First-principles data

With CHGNet 0.3.0 (machine-learned potential), we obtain for monoclinic PtPdGeSi in P21/m, No. 11 (-1% isotropic strain within the (100) plane) a volume of 16.1 Å³ per atom. Calculations on monoclinic Pt2PdNiSi4 in Pm, No. 6 with r2SCAN yield a volume of 14.2 Å³ per atom. With PBE, we obtain for VW3 in Cmmm (+1% biaxial strain in the (001) plane) a volume of 15.7 Å³ per atom. Calculations on AcN in P63mc with TPSS yield a volume of 25.0 Å³ per atom.